Calculated properties

bare Co(0001) surface, ordered monolayer of the alcohol C8H18O (R-OH → RO* + ½ H2, R = octyl), 4.76 molecules per nm², 1 per cell by optB88-vdW on rev-vdW-DF2 geometries (remark: not checked against measurements; uncertain by about 0.2 μB) → Δμ_spin of the ferromagnetic slab (coated − uncoated) -0.1 μB per molecule